RbSnSe2S (space group P-1), P substituting for Se (5-fold site), 1 in 12 | DFT (PBEsol) | cell spin magnetic moment: 1 Bohr magnetons | highest spin magnetic moment among all atomic sites: 0.307 Bohr magnetons
SrAlSiN3 (space group No. 4), neutral silicon-site vacancy, 48-atom simulation cell, with respect to the elemental phases | HSE06 hybrid DFT (remark: doubtful: it includes the strain energy of another functional's geometry) | formation energy E_f: 11.47 eV
Zr4V8W4CN7 (space group Fmm2) | MACE-MPA-0 (machine-learned potential) | mean atomic volume: 12.1 Å³/atom
In5Ga2As7 (space group P1), neutral Ga-on-In antisite (site 5 of 5), 28-atom cell, from the pure elements | TM (remark: doubtful: it includes the strain energy of another functional's geometry) | formation energy E_f: -0.14 eV